Computed values

Calculations on the gas-phase reaction BCl3(thf) → BCl3 + THF (thf: tetrahydrofuran) with PBE0-D3(BJ) (remark: this method missed its lab check) yield a bond dissociation enthalpy at 298 K of 69.1 kJ/mol and a reaction entropy at 298 K and 1 bar of 173 J/(mol K).